Calculated properties

1. Ca₃STe₂ (P6₃/mmc), Te_S⁰ defect, 36-atom cell, from the pure elements: AM05 (remark: doubtful: it includes the strain energy of another functional's geometry) defect formation enthalpy ΔH_f 0.51 eV
2. PdTa₂Te₆ (C2/m), Vac_Ta⁰ defect, 27-atom cell, from the pure elements: r2SCAN+SOC (remark: doubtful: it includes the strain energy of another functional's geometry) defect formation enthalpy ΔH_f 3.02 eV
3. YSc₄Ir₅ (P4/mmm), Sc_Y⁰ defect, 40-atom cell, from the pure elements: r2SCAN defect formation enthalpy ΔH_f -0.49 eV
4. CsKCdSn (Amm2), Cd_Sn⁰ defect (site 2 of 2), 32-atom cell, from the pure elements: PBEsol+D3 (remark: doubtful: it includes the strain energy of another functional's geometry) defect formation enthalpy ΔH_f 1.45 eV
5. MoNi₇ (Fm3̄m), Vac_Mo⁰ defect, 32-atom cell, Ni-rich: r2SCAN defect formation enthalpy ΔH_f 0.87 eV
6. Ba₂IrPtGe (P4/nmm), Vac_Ir⁰ defect, 30-atom cell, from the pure elements: r2SCAN defect formation enthalpy ΔH_f 1.26 eV
7. LiScTi₂O₆ (R3), Sc_Li⁰ defect, 40-atom cell, from the pure elements: PBEsol defect formation enthalpy ΔH_f -1.62 eV
8. TlGaF₆ (R3̄), Vac_Ga⁰ defect, 32-atom cell, from the pure elements: HSE06 (remark: doubtful: it includes the strain energy of another functional's geometry) defect formation enthalpy ΔH_f 14.45 eV
9. Mg₆ZnIn₂ (P6̄2m), Vac_Mg⁰ defect (12-fold site), 27-atom cell, from the pure elements: r2SCAN+D3(BJ) defect formation enthalpy ΔH_f 1.03 eV
10. HfSnS₂Te₂ (P3m1), Vac_S⁰ defect (next to 3 Hf), 24-atom cell, from the pure elements: optB88-vdW defect formation enthalpy ΔH_f 4.72 eV
11. ordered Ge₀.₄Si₀.₆ (Imma), Vac_Ge⁰ defect (next to 2 Ge and 2 Si), 50-atom cell, Ge-rich: r2SCAN-L (remark: doubtful: it includes the strain energy of another functional's geometry) defect formation enthalpy ΔH_f 3.19 eV
12. Pt₃In (P6₃/mmc), Pt_In⁰ defect, 24-atom cell, In-rich: PBEsol defect formation enthalpy ΔH_f 2.39 eV
13. In₂AlP₂As (Cm), Vac_P⁰ defect (site 3 of 4), 36-atom cell, from the pure elements: revTPSS (remark: doubtful: it includes the strain energy of another functional's geometry) defect formation enthalpy ΔH_f 2.41 eV
14. Hf2Ta3Si4 (P21/c), neutral Si vacancy (next to 3 Hf, 1 Si and 5 Ta), 36-atom cell, from the pure elements: PBEsol defect formation enthalpy ΔH_f 2.79 eV
15. Sc₂InN (R3̄m), Vac_Sc⁰ defect, 28-atom cell, from the pure elements: SCAN+rVV10 (remark: doubtful: it includes the strain energy of another functional's geometry) defect formation enthalpy ΔH_f 3.44 eV
16. rhombohedral Y₂Fe₁₇ (R3̄m), Vac_Y⁰ defect, 38-atom cell, Y-rich: N12 (remark: doubtful: it includes the strain energy of another functional's geometry) defect formation enthalpy ΔH_f 5.94 eV